Calculated properties

## β-Ga2O3 (C2/m) with Ta on 4.17% of the Ga sites (1.6×10²¹ cm⁻³), periodic array of neutral dopants, site beside 6 O, at the undoped r2SCAN lattice, no spin-orbit coupling
r²SCAN results
remark: not checked against measurements; one dopant per cell can't show mixed charge states
number of free electrons per dopant: 1

## OH-terminated a-WO3 (4.1 OH/nm²) as a model for tungsten native oxide, reaction C3H9Si* + H2 → C3H10Si + H* at a full inhibitor layer of (dimethylamino)trimethylsilane (bound by SiMe3(NMe2) + H* → SiC3H9* + C2H7N; 2.7 per nm²), A = 1.46 nm² per cell
ωB97M-V//r2SCAN+rVV10 results
remark: r2SCAN+rVV10 missed its lab check on layers' densities and losses; one patch of a glass that a learned potential made
reaction energy (from the separated reactants to the adsorbed products): 1.19 eV
reaction energy (from the separated reactants to the separated products): 1.66 eV
desorption energy of the gaseous product: 0.47 eV

## wurtzite gallium nitride in P63mc, no. 186, vacancy-assisted diffusion of substitutional Ge on Ga sites, path: the lowest for long-range travel within one plane, charge -2
HSE results
remark: not checked against measurements
migration barrier: 2.77 eV

## a-In–Ga–Zn–O with cation ratio In:Ga:Zn = 2:2:1, O atom (bonded to 3 Ga; 2.76 Å from the defect) at interstitial H (charge -1; as H on metal; nearest metals In at 1.7 Å, Ga at 2.5 Å, Ga at 2.6 Å, Ga at 3.3 Å and Ga at 3.3 Å)
HSE06 on r2SCAN geometries results
remark: such values missed their lab check; a learned potential made the glass; the structure isn't a minimum in HSE06; usually not the lowest form at this charge
quadrupole coupling C_Q of ¹⁷O: 5.54 MHz

## gas-phase dissociative electron attachment e⁻ + HNEt2 → CH3CHNHCH2CH3 + H⁻, parent molecule: diethylamine
CCSD(T)//ωB97X-D3(BJ) results
remark: not checked against measurements
thermochemical threshold energy at 0 K: 3.17 eV

## bare (110)-oriented tungsten surface, Cl atom (in Cl3MoO; bonded to Mo, and to W of the surface) of the adsorbed product of the step MoOCl4 → MoOCl3* + Cl*, θ = 0.88 nm⁻²
r2SCAN ΔSCF on r2SCAN+rVV10 geometries results
remark: its lab check passed, but had no case like this; not fully relaxed in its magnetic state; the product may have lower forms
core-level Cl 2p3/2 binding energy (from the Fermi level, calibrated to one measured line): 198.68 eV

## V_O–2Cl complex near the interface of a-HfO2 on a-In2O3, within non-crystalline In2O3, 0.6 Å from interface no. 1
HISS results
remark: one site in one model; a metastable level in HSE06; includes a wider rearrangement of the stack; the same calculation in HSE06 missed its lab check
transition level above valence band of amorphous In2O3 (+2/+1): 1.79 eV
transition level above valence band of amorphous In2O3 (+1/0): 1.46 eV

## gaseous IrMeF, name: fluoro(methyl)iridium
PBE0-D3(BJ)//ωB97X-D3(BJ) results
remark: not checked against measurements; a ground state's spin is unsure
vertical ionization energy: 9.04 eV
adiabatic ionization energy (the cation is rearranged): 8.59 eV
vertical electron affinity: 1.55 eV
anion vertical detachment energy (the anion is rearranged): 2.41 eV

## gaseous FeS, name: iron monosulfide
ωB97X-D3(BJ) results
Hirshfeld charge on the Fe atom: 0.42 e
Hirshfeld charge on the S atom: -0.42 e
Hirshfeld spin population on the Fe atom: 3.56
Hirshfeld spin population on the S atom: 0.44

## gaseous PF5, name: phosphorus pentafluoride
CCSD(T)//ωB97X-D3(BJ) results
vertical ionization energy: 15.70 eV

## Mo-for-Ru substitution in amorphous Ru80P20, mean of the per-site values
RPBE on r2SCAN geometries results
remark: not checked against measurements; a learned potential made the glass
substitution energy (against bulk Mo and bulk Ru): -0.43 eV

## nitrogen-doped polar orthorhombic Hf0.5Zr0.5O2 (space group Pca2_1), N on 3.12% of anion sites, compensating V_O on 1.56% of O sites, fully relaxed (zero stress), one Hf16Zr16O61N2 SQS realization, single ferroelectric domain, Voigt axes 1 ∥ long lattice vector and 3 ∥ P counted from fluorite
r2SCAN+rVV10 results
clamped-ion piezoelectric constant e33: 0.61 C/m²
internal-strain part of the piezoelectric constant e33: -1.77 C/m²
clamped-ion elastic constant C33: 441 GPa